Computed values

Compound, Symmetry, Case, Functional, Remark, Bond-stretching force constant k between Fe and its nearest N neighbor [eV/Å²], Bond-stretching force constant between iron and each of its 2nd to 4th closest nitrogen atoms [eV/Å²]
wurtzite AlN, "P63mc, No. 186", "Fe_Al defect, q = +1, 4 unpaired spins", r²SCAN, sensitive to a small gap between the defect's levels, 8.7, 8.8